When NiGe4 (P3121) (-1% biaxial strain in the (0001) plane) is calculated with r²SCAN, the lattice constant a is 6.038 Å, the lattice constant c is 7.817 Å, the density is 7.047 g/cm³, the mean distance to the nearest neighbour is 2.460 Å, the shortest distance from Ge to its first shell of neighbours is 2.433 Å and the longest distance from Ge to its first shell of neighbours is 3.037 Å.

We ran HSE06+D3 on TiSn2PtSe8 (P2/m) (lattice fixed to that of ZrSn2PtSe8) and found that its calculated band gap is 0.69 eV.